1. Nb2AsP (Imm2), (010) slab, t_film = 8.5 Å: PBE (remark: doubtful: it includes the strain energy of another functional's geometry) surface energy γ 2.48 J m-2
2. InScN2 (P2/m), C on the N site (site 3 of 4), 1 of 12 replaced: LDA (remark: doubtful: it includes the strain energy of another functional's geometry) ΔE_sub 3.96 eV
3. Al2GaAs3 (Imm2), (100) slab, t_film = 8.1 Å: PBE conduction band minimum below the vacuum level 4.09 eV
4. K3As (P6_3/mmc): HSE06+D3(BJ) calculated largest eigenvalue gap in the neighborhood of the Fermi level 0.771 eV, calculated HOMO-LUMO gap 0.771 eV